DFT results

Compound, Case, Functional, Remark, Result
"one Ag atom on a suspended 1H-MoS2 monolayer having a single upper-face S vacancy, with 6% biaxial tensile strain", -, r2SCAN+rVV10, "not checked against measurements; from below, a trap on the path costs more to leave", "energy barrier for penetration through the sheet from above, measured from the landing site 2.49 eV; bottom-to-top penetration barrier (Eb) from the as-landed adsorbed state 1.28 eV"
transition state of the gas-phase protolysis Rh(acac)(cod) + HCl → Rh(cod)Cl + Hacac, "singlet path; Hacac: acetylacetone (enol), acac: acetylacetonate, cod: 1,5-cyclooctadiene", ωB97X-D3(BJ), -, breaking Rh–O bond length 2.08 Å; breaking-bond Rh-O MBO 0.51; breaking H–Cl bond length 1.56 Å; breaking-bond H-Cl MBO 0.53; r_Rh–Cl (forming bond) 2.81 Å; MBO(Rh···Cl) for the bond being formed 0.34
underdense amorphous InGaZnO4 of density 5.24 g/cm³, "In atom (bonded to 5 O; 3.52 Å from the defect) at an O vacancy (charge +2; the missing O was bonded to 1 Ga and 3 Zn; nearest metals Zn at 1.8 Å, Ga at 2.0 Å, Zn at 2.8 Å, Zn at 2.8 Å and In at 3.5 Å)", LAK on r2SCAN geometries, "such values missed their lab check, which had only other elements; a learned potential made the glass; includes a lasting rearrangement of the glass", ¹¹⁵In nuclear quadrupole coupling constant (C_Q) 235 MHz
gas-phase reaction SrMe2 → SrMe + Me, -, PBE0-D3(BJ), not checked against measurements, "bond dissociation enthalpy, ΔH_298 183.3 kJ/mol; reaction entropy at 298 K and 1 bar 111 J/(mol K)"
amorphous 3:1:2 indium-gallium-zinc oxide, "O atom (bonded to 4 In; 3.83 Å from the defect) at interstitial H (charge -1; as H on metal; nearest metals In at 1.7 Å, Ga at 2.9 Å, In at 3.0 Å, In at 3.4 Å and In at 3.4 Å)", LAK on r2SCAN geometries, such values missed their lab check; a learned potential made the glass; usually not the lowest form at this charge, ¹⁷O quadrupolar coupling constant C_Q 2.37 MHz
"2nd TS of Si-N scission in SiCN wet etching (etchant H3PO4, water solvent, cluster model Si(OH)3-N(CH3)2)", "3 further explicit waters, etchant at 1 mol/L, associative path; at this point: Si-N breaks", ωB97M-V/SMD//B3LYP-D4, -, Si-N Wiberg bond order (bond to the leaving group) 0.11; intrinsic atomic orbital (IAO) charge on the Si center 1.92 e; leaving N atom charge (IAO) -0.52 e
Si(001) with an overlayer of HfSiO4, Hf atom (bonded to 7 O at 1.98 to 2.32 Å; 7.1 Å into the amorphous HfSiO4 from the interface) in a stack, PBEsol ΔSCF on HSE06 geometries, atoms' shifts narrowly missed their lab check; one small model of the interface; a final state kept from drawing electrons into an empty level; the frozen core made Hf's shifts 21% too large in test molecules, Hf 4f BE shift (reference: mean peak position inside the amorphous HfSiO4 film) 0.00 eV; initial-state Hf 4f CLS (vs. a-HfSiO4 interior average) -0.10 eV; core-hole screening contribution to the Hf 4f shift with respect to the average line in the interior of the amorphous HfSiO4 0.10 eV
clean GaN(11-20), "reaction Al (adatom) + Ga (top layer) → Al (top layer) + Ga (adatom) (incorporation of an adatom), 1.14 nm² cell", r2SCAN+rVV10, includes a rearrangement of the surface, average Al adatom–substrate bond length 2.58 Å; average Al–substrate bond length for Al incorporated in the top layer 1.81 Å
c-Si (Fd-3m) at a substitutional Al doping level of 2.3×10²⁰ cm⁻³ (atomic fraction 0.463%), "periodically repeated neutral dopants, lattice constants fixed at the undoped r2SCAN values, no SOC", TASK on r2SCAN geometries, the same calculation in HSE06 missed its lab check, calculated change in the gap between the host-like VBM and CBM on doping -0.035 eV
Si2N2O glass, "one H2O molecule, bottleneck geometry for a single cell: centre to nearest atom of the empty glass 0.96 Å, ring composition 7 Si, 6 N and 1 O, shortest guest–glass separation H···O 1.38 Å", rev-vdW-DF2 on r2SCAN+rVV10 geometries, "not checked against measurements; a learned potential made the glass; for the intact gas, which may also react with the glass", "ETS − E_gas for permeation (TS: highest point of the easiest path through the glass, gas: free-gas reference state) 2.69 eV; bottleneck energy of the easiest diffusion path through the glass, relative to the most stable site 3.08 eV"
(0001) surface of β-Si3N4 with NH2 and NH coverages of 6.0 and 6.0 nm⁻², "C atom (in C2H4O; bonded to 3 H and C) of reacted MeCHO (turned into C2H6NO (with NH2 from the slab, on Si)), areal coverage of 0.67 per square nanometer", r2SCAN+rVV10, other products may be lower, bond length d(C-H) 1.09 Å; bonded C–C distance 1.52 Å; height h above the top non-H atom of the adsorbate-free slab 1.9 Å
monoclinic (P21/c) HfO2 with Se on 6.25% of the anion sites, "stress-free, Hf32O60Se4 cell", r2SCAN+rVV10, -, average Bader charge of Hf 2.68 e; average Bader charge of O -1.36 e; average Bader charge of Se -1.12 e